First-principles data

| compound | space group | method | remark | mixing energy relative to Ti2CF2 and Ti2SiF2 in the P-3m1 structure [meV/atom] |
|---|---|---|---|---|
| trigonal C2 F6 Si1 Ti6 | P-31m, trigonal | r2SCAN+D3(BJ) | doubtful: the cell and its end members may not have kept one structure | 132.6 |